The recoil ejection of AlBr from the surface of Br/Al(111) at a coverage of 1.2 atoms/nm² (single trajectory, recoil energy 2.963 eV, whole AlBr group kicked along the outward surface normal, 6 Al–Al bonds to the surface, group's Al atom 2.37 Å below the topmost atom, 0.83 nm² cell, 0 K) was studied in r2SCAN molecular dynamics, where its AlBr displacement along the outward normal at t = 23.37 fs equals 0.54 angstrom, its AlBr displacement along the outward normal at t = 46.72 fs equals 1.05 angstrom, its AlBr displacement along the outward normal at t = 70.09 fs equals 1.51 angstrom, its AlBr displacement along the outward normal at t = 101.26 fs equals 2.01 angstrom, its AlBr displacement along the outward normal at t = 144.11 fs equals 2.52 angstrom and its AlBr displacement along the outward normal at t = 202.55 fs equals 3.01 angstrom.